{"formula": "h-BN", "sg": "P63/mmc", "case": "vacancy of N next to interstitial H, at the measured lattice, charge -1, spin 1/2, about Cs symmetry", "xc": "HSE06", "total boron spin population [electrons]": 0.86, "total hydrogen spin population [electrons]": 0.04, "total nitrogen spin population [electrons]": 0.10}
{"formula": "α-quartz SiO2", "sg": "P3221", "case": "B on Si's site next to N on O's site, charge -1, spin 1/2, about C1 symmetry", "xc": "HSE06", "total boron spin population [electrons]": 0.00, "total nitrogen spin population [electrons]": 0.87, "total oxygen spin population [electrons]": 0.10, "total silicon spin population [electrons]": 0.03}